Rb6TeSF2 (Fm-3m); DFT (PBEsol) (remark: doubtful: the cell and its end members may not have kept one structure); mixing enthalpy with respect to Pm-3m Rb3TeF and Pm-3m Rb3SF 7.138 meV per atom